{"formula": "MgLa2Zn", "sg": "Fm-3m", "case": "(110) surface, 8.0 Å film", "xc": "PET-MAD-S 1.6 (machine-learned potential)", "surface energy per unit area [J/m^2]": 0.77}